Simulation summary

formula, symmetry, case, method, remark, E_f [eV]
rhombohedral SnGeSeTe, R3m, "neutral H interstitial, 28-atom cell, μi = μi(pure element)", DFT-PBEsol, doubtful, 0.92